Simulation summary

[BLYP] Zn3HgSe2Te2 (P3m1), uniaxial ε_[11-20] = +3%, ε⊥ = 0: E_strain = 4.220 meV atom⁻¹, applied uniaxial stress (σ > 0 for tension) = 1.569 GPa
[rev-vdW-DF2] TiSi2-type Al2Ru, +1.5% strain applied along the [010] axis: E_strain = 2.610 meV atom⁻¹, applied uniaxial stress (σ > 0 for tension) = 3.905 GPa
[EAM (force field)] PtPd2 intermetallic (Cmcm), -1.5% strain applied along the [001] axis: E_strain = 1.202 meV atom⁻¹, applied uniaxial stress (σ > 0 for tension) = -1.724 GPa
[LDA] zinc-blende ZnSe (F-43m), +2% biaxial strain in the (110) plane: E_strain = 6.517 meV atom⁻¹, average of the two in-plane principal stresses (tension taken as positive) = 2.613 GPa
[rVV10] silver zirconium chloride (Ag2ZrCl6) (R-3), under biaxial strain of +2% in the (0001) plane, other dimensions fixed: E_strain = 3.033 meV atom⁻¹, average of the two in-plane principal stresses (tension taken as positive) = 0.900 GPa
[rVV10] indium gallium telluride (InGaTe3) (Cmc21), uniaxial ε_[100] = +4.5%, ε⊥ = 0: E_strain = 11.24 meV atom⁻¹, applied uniaxial stress (σ > 0 for tension) = 2.265 GPa
[r2SCAN+rVV10] hafnium zirconium titanium oxide (Hf2ZrTiO8) (Cmm2), (001) in-plane biaxial strain of -1.2%: E_strain = 4.228 meV atom⁻¹, average of the two in-plane principal stresses (tension taken as positive) = -4.766 GPa
[PET-OMat-S+D3(BJ) (machine-learned potential)] HfZrO4 (Pc), -1% biaxial strain in the (001) plane: E_strain = 2.826 meV atom⁻¹, average of the two in-plane principal stresses (tension taken as positive) = -4.057 GPa
[rMS-RPBEl] indium niobium oxide (InNbO4) (Pnc2), under biaxial strain of +2.4% in the (001) plane, other dimensions fixed: E_strain = 14.53 meV atom⁻¹, average of the two in-plane principal stresses (tension taken as positive) = 8.019 GPa
[r2SCAN] Zn4SeS2Te (I-4), +2% biaxial strain in the (100) plane, other dimensions held: E_strain = 7.801 meV atom⁻¹, average of the two in-plane principal stresses (tension taken as positive) = 2.670 GPa
[r2SCAN] Mg5Se2Te3 (I-4m2), -1.6% strain applied along the [001] axis: E_strain = 0.505 meV atom⁻¹, applied uniaxial stress (σ > 0 for tension) = -0.320 GPa
[PBEsol] AlSr2O3H (I4mm), (110) in-plane biaxial strain of -1.5%: E_strain = 4.613 meV atom⁻¹, average of the two in-plane principal stresses (tension taken as positive) = -3.999 GPa